[a mean-field microkinetic model on optB88-vdW//rev-vdW-DF2 (worse than guessing on published processes)] thermal ALD of W on W(110) from WH2Cp2, then CH3CH2I, then H2, doses: 10 Pa for 2 s then 100 Pa for 10 s then 100 Pa for 10 s, with 5 s purges (remark: this model missed its lab check; the precursor already loosens a ligand as it lands; the model has no sink for the precursor's carbon, so any that stays limits growth; no growth of W, with solid WC favoured; that may be false, as this functional puts deposition too far uphill): net growth per cycle (GPC) of W at 400 °C = 0.00 atoms/nm²